First-principles data

derived from a search for surface states (r2SCAN+rVV10) run on monoclinic Ag2MgSn2Cl8 (space group C2/m) (remark: may differ on a face or cut of like energy) finished: share of the crystal's semilocal gap that the face keeps = 97 %